RuWO4 in I41md
functional: DFT-HSE06
average volume per atom: 10.8 Å³/atom

NaCrTiS4 in Cm, monoclinic, 2.5 GPa
functional: DFT-HSE06
average volume per atom: 19.4 Å³/atom

BaRh2Ge2 in I4/mmm
functional: DFT-r2SCAN
average volume per atom: 21.6 Å³/atom

CsRbSn2F6 in Amm2
functional: DFT-HSE06
average volume per atom: 24.4 Å³/atom